| formula | case | theory | remark | harmonic free energy of adsorption at 10 Pa (200 °C) [eV] | harmonic free energy of adsorption at 10 Pa (300 °C) [eV] | harmonic free energy of adsorption at 10 Pa (400 °C) [eV] |
|---|---|---|---|---|---|---|
| Al(iPr-amd)I2 adsorbed on Al/Cu-terminated η2-CuAl(001) (axes b < c < a) | iPr-amd: N,N'-diisopropylacetamidinate | r²SCAN+rVV10//rev-vdW-DF2 | the same calculation in rev-vdW-DF2 missed its lab check on binding energies; some starts fell apart, so it may be short-lived | -0.47 | -0.14 | 0.18 |
| Rh(EtCp)(chd) adsorbed on Rh(100) | chd: 1,3-cyclohexadiene | optB88-vdW//rev-vdW-DF2 | the same calculation in rev-vdW-DF2 missed its lab check on binding energies | -0.57 | -0.30 | -0.02 |